According to DFT-PBEsol, the Zn2HfSnO6 (010) surface (No. 14) (5.4-Å-thick slab) has an ionization potential of 6.34 eV.
At the HSE06@PBE level, the (010) surface of Ge2SiN4 (P21/m) (7.6 Å film) shows an ionization potential of 6.73 eV.
At the PET-OMAD-S (machine-learned potential) level, the neutral Rb vacancy (V_Rb) in RbAu3O2 (No. 164) (supercell size: 36 atoms, reference: pure elements) shows a formation energy of 2.32 eV.
At the DFT-PBE level, a (10-10)-oriented film of gallium(III) nitride (≈11 Å thick, Ga → Sc substitution at the outermost Ga sites) shows a mean distance to the nearest neighbour of 1.965 Å, a height between the outermost atoms of 9.478 Å and a distance from a replaced site to the nearest atom of the rest of the film of 2.008 Å.